Computed values

Compound & Space group & Case & Functional & Remark & Result \\
\hline
m-hafnium dioxide & - & Sc$_{Hf}$–V$_{O}$ center, on the O site with 4 Hf neighbours at a mean 2.20 Å, net spin 1 μB at charge 0 and 0 μB at charge -1, in a metastable form at charge 0 & DD-r²SCAN & such barriers missed their lab check, and real ones can be far lower & height of the crossing point above the initial-state minimum in the configuration coordinate diagram, electron capture at q = 0 0.31 eV; nonradiative electron capture barrier in the Marcus approximation, charge state 0 before capture 0.28 eV \\
hydroxylated α-cristobalite SiO$_2$(101) (single silanols, 4.9 OH/nm²) & - & band of the O-H stretch of OH bonded to Hf and Si (one mode per cell) at the reacting site after the step Hf-O-H* + Zr(NMe2)4 → Hf-O-Zr(NMe2)3* + HNMe2 (earlier: HfCl4 binds at O-H and loses Cl as HCl, then H2O replaces the grafted group's Cl with OH, releasing HCl (three times)), 1.6 nm² cell & r²SCAN+rVV10 & not checked against measurements; the product may have lower forms & integrated IR absorption intensity per cell, polarised along the surface normal 16 km/mol \\
reaction Ru(C6H6)(chd)(g) + 6 NH3(g) → Ru(s) + C6H6(g) + 6 HCN(g) + 10 H2(g) & - & chd: 1,3-cyclohexadiene & ωB97M-V with measured sublimation enthalpies & this method missed its lab check & ΔH_298K for the reaction 9.57 eV \\
β-Si$_3$N$_4$(0001) with 6.0 NH$_2$ and 6.0 NH per nm² after 6.0 NH$_2$ per nm² were exchanged for Cl & - & one impact of a neutral 25 eV Ar atom, incident along the normal, aimed at a point 0.1 Å from the highest Si atom, on a line that passes 1.00 Å from Cl 1.7 Å above the top and 0.10 Å from Si 0.1 Å below the top, slab at 0 K, depths below the host's highest atom, negative above it & r²SCAN molecular dynamics & one trajectory, not a mean & projectile depth d(t = 37.6 fs) -2.20 Å; projectile depth d(t = 49.6 fs) -1.81 Å; projectile depth d(t = 112.5 fs) -2.39 Å; projectile depth d(t = 156 fs) -3.52 Å; projectile depth d(t = 177 fs) -4.10 Å; projectile depth d(t = 214.5 fs) -5.20 Å \\
pristine α-Al$_2$O$_3$(1$\bar{1}$02) & - & ordered monolayer of the carboxylic acid C13H26O2 (R-COOH → RCOO* + H*, R = dodecyl, H* on a surface anion), 2.74 molecules per nm², 2 per cell & rev-vdW-DF2 & this kind of calculation missed its lab check; such changes were mostly too negative & vacuum level shift ΔE$_{vac}$ on coating, excluding band bending -1.04 eV \\
4H-carborundum & - & Ti$_{Si}$–O$_{i}$ center, 4H polytype, charge -2, on the Si site with 4 C at 1.88 to 1.89 Å, atom: Ti with 1 O at 1.90 Å and 4 C at 2.06 to 2.11 Å, part of the defect & PBEsol ΔSCF on r²SCAN geometries & such values missed their lab check, which had only other elements & ΔE$_B$(Ti 2p) relative to Ti_Si (q = 0) -0.81 eV \\
gallium vacancy in the vicinity of the interface between a pseudomorphic Al$_{0.5}$Ga$_{0.5}$N layer and GaN(0001) & - & 4.2 Å into the GaN from interface 2, the N face, (000-1), of GaN against Al0.5Ga0.5N, at a site bonded to 4 N & HSE06 & one site in one model; the defect moves or rebonds away from this site; this method missed its lab check; includes rebonding & offset ΔQ of the potential energy minima in the configuration coordinate diagram, +3/0 11.9 amu^½ Å \\
titanium mononitride (TiN) & Fm$\bar{3}$m & ordered alloy with Cl substituting for 1 of 8 N atoms, neutral Ti8N7Cl cell of symmetry Fm-3m, in tension along [100], other stresses relaxed & r²SCAN & - & stored elastic energy at 1% elongation 1.5 meV per atom; stored elastic energy at 2.5% elongation 9.0 meV per atom; stored elastic energy at 5% elongation 32.0 meV per atom; stored elastic energy at 7.5% elongation 63.8 meV per atom; stored elastic energy at 10% elongation 100.4 meV per atom; stored elastic energy at 12.5% elongation 139.3 meV per atom \\
bare Al(111) & - & one impact of a neutral 25 eV Ar atom, incident along the normal, aimed at a point 0.1 Å from the highest Al atom, on a line that passes 0.10 Å from Al at the top and 1.54 Å from Al 2.5 Å below the top, slab at 0 K, depths below the host's highest atom, negative above it & r²SCAN molecular dynamics & one trajectory, not a mean & substrate kinetic energy E$_k$ at 68.5 fs 11.61 eV; substrate kinetic energy E$_k$ at 111.9 fs 6.65 eV; substrate kinetic energy E$_k$ at 154.7 fs 6.96 eV; substrate kinetic energy E$_k$ at 197.6 fs 5.61 eV; substrate kinetic energy E$_k$ at 256 fs 5.34 eV; substrate kinetic energy E$_k$ at 283.3 fs 3.87 eV \\
NH* + O* → OH* + N* on the aluminum-terminated (10$\bar{1}$1) surface of Ni$_2$Al$_3$ & - & - & r²SCAN+rVV10//rev-vdW-DF2 & the same calculation in rev-vdW-DF2 missed its lab check; a much lower path may exist & barrier height from the separately adsorbed reactants 1.92 eV \\
InGaZnO4 & P2/m & Tc on Ga's site, Ga and Zn ordered in rows, charge +1, spin 3/2, about Cs symmetry, nucleus: Zn with 4 O at 1.96 to 2.02 Å, 3.41 Å from the atom with the most spin, mean of 2 alike & HSE06 & the isotropic part lacks core polarization & isotropic part of the zinc-67 hyperfine coupling 4.21 MHz; ⁶⁷Zn dipolar hyperfine coupling T (A∥ = a$_{iso}$ + 2T) 0.31 MHz \\
bare w-ZnO(10$\bar{1}$0) & - & reacted GeH4 (split into GeH3 (on O) and H (on Zn)), coverage 0.75 per nm² & r²SCAN on r²SCAN+rVV10 geometries & other products may be lower & ΔVL on adsorption with respect to the adsorbate-free substrate -0.16 eV \\
Ir(hfac)(CO)2 adsorbed on Ir(111) precovered with 15.5 Zn per nm² & - & 1.61 nm² cell, hfac: hexafluoroacetylacetonate & RPBE//rev-vdW-DF2 & the same calculation in rev-vdW-DF2 missed its lab check on clean surfaces & adsorption energy, with more negative values meaning stronger binding 1.12 eV \\